formula  symmetry  functional  remark  result
Li3AcP2  P-3m1  HSE  -  elastic tensor component C44 43.82 GPa; isotropic Poisson ratio (VRH) 0.196; polycrystalline longitudinal sound velocity 5.025 km/s; aggregate shear-wave velocity V_S 3.090 km/s; θ_D from the mean sound velocity 381.6 K
PdNiIn3  P-3m1  PET-OMat-S (machine-learned potential)  -  elastic tensor component C44 40.27 GPa; isotropic Poisson ratio (VRH) 0.315; polycrystalline longitudinal sound velocity 3.974 km/s; aggregate shear-wave velocity V_S 2.064 km/s; θ_D from the mean sound velocity 255.4 K
MnIr3  P63/mmc  PET-OMat-S (machine-learned potential)  not the ground state  elastic tensor component C44 112.0 GPa; isotropic Poisson ratio (VRH) 0.237; polycrystalline longitudinal sound velocity 4.513 km/s; aggregate shear-wave velocity V_S 2.650 km/s; θ_D from the mean sound velocity 364.7 K
HfTiTaPd  P4mm  MACE-MPA-0 (machine-learned potential)  -  elastic tensor component C44 56.31 GPa; isotropic Poisson ratio (VRH) 0.361
ordered Cd0.75Zn0.25Se  I-42m  Stillinger-Weber (force field)  -  elastic tensor component C44 36.10 GPa; isotropic Poisson ratio (VRH) 0.268; polycrystalline longitudinal sound velocity 4.180 km/s; aggregate shear-wave velocity V_S 2.352 km/s; θ_D from the mean sound velocity 261.7 K
KCuH2  I-42d  HSE  -  elastic tensor component C44 21.88 GPa; isotropic Poisson ratio (VRH) 0.276; polycrystalline longitudinal sound velocity 4.296 km/s; aggregate shear-wave velocity V_S 2.390 km/s; θ_D from the mean sound velocity 330.1 K
SrScAs  I4/mmm  MACE-MPA-0 (machine-learned potential)  -  elastic tensor component C44 27.33 GPa; isotropic Poisson ratio (VRH) 0.196; polycrystalline longitudinal sound velocity 3.866 km/s; aggregate shear-wave velocity V_S 2.377 km/s; θ_D from the mean sound velocity 261.7 K
MnGa3  P42/mnm  MACE-MPA-0 (machine-learned potential)  -  elastic tensor component C44 58.01 GPa; isotropic Poisson ratio (VRH) 0.279; polycrystalline longitudinal sound velocity 4.680 km/s; aggregate shear-wave velocity V_S 2.592 km/s; θ_D from the mean sound velocity 336.3 K
Hf6GaSb2  P-62m  PET-MAD-S 1.6 (machine-learned potential)  -  elastic tensor component C44 63.50 GPa; isotropic Poisson ratio (VRH) 0.301; polycrystalline longitudinal sound velocity 3.913 km/s; aggregate shear-wave velocity V_S 2.088 km/s; θ_D from the mean sound velocity 251.4 K
Cd3InGaO6  R3m  MACE-MPA-0+D3(BJ) (machine-learned potential)  -  elastic tensor component C44 17.94 GPa; isotropic Poisson ratio (VRH) 0.400
Fe4NiAl5  P4/mmm  EAM (force field)  -  elastic tensor component C44 64.10 GPa; isotropic Poisson ratio (VRH) 0.305; polycrystalline longitudinal sound velocity 5.046 km/s; aggregate shear-wave velocity V_S 2.673 km/s; θ_D from the mean sound velocity 374.4 K
LaRhAsO  P4/nmm  MACE-MPA-0 (machine-learned potential)  -  elastic tensor component C44 36.92 GPa; isotropic Poisson ratio (VRH) 0.310; polycrystalline longitudinal sound velocity 4.464 km/s; aggregate shear-wave velocity V_S 2.343 km/s; θ_D from the mean sound velocity 297.5 K
CdGa4Sb4S  R3m  MACE-MPA-0+D3(BJ) (machine-learned potential)  -  elastic tensor component C44 19.03 GPa; isotropic Poisson ratio (VRH) 0.317; polycrystalline longitudinal sound velocity 3.937 km/s; aggregate shear-wave velocity V_S 2.037 km/s; θ_D from the mean sound velocity 223.4 K
HfPdNiAl  P-6m2  PET-OMat-S (machine-learned potential)  -  elastic tensor component C44 52.44 GPa; isotropic Poisson ratio (VRH) 0.331; polycrystalline longitudinal sound velocity 4.833 km/s; aggregate shear-wave velocity V_S 2.431 km/s; θ_D from the mean sound velocity 323.4 K
In4GaNAs4  I-4  PET-OMat-S (machine-learned potential)  -  elastic tensor component C44 39.81 GPa; isotropic Poisson ratio (VRH) 0.278; Vickers hardness predicted by an empirical model 4.623 GPa; polycrystalline longitudinal sound velocity 4.230 km/s; aggregate shear-wave velocity V_S 2.345 km/s; θ_D from the mean sound velocity 265.5 K
Sc5CoNi4  P4/mmm  MACE-MPA-0 (machine-learned potential)  -  elastic tensor component C44 41.09 GPa; isotropic Poisson ratio (VRH) 0.314; polycrystalline longitudinal sound velocity 5.669 km/s; aggregate shear-wave velocity V_S 2.954 km/s; θ_D from the mean sound velocity 391.8 K